Task: estimate the PBEsol result for the band of the antisymmetric C-H stretch of CH3 bonded to C (8 modes per cell) at the reacting site after the step O-SiMe3* + [AlMe2(OiPr)]2 → O-Al2Me3(OiPr)2* + SiMe4 (earlier: SiMe3(NMe2) binds at O-H and loses NMe2 as HNMe2) on low-cristobalite SiO2(101) (single-silanol coverage: 4.9 nm⁻²) (1.6 nm² cell) (remark: the product may have lower forms).
Answer: mean length of the stretching bonds 1.103 Å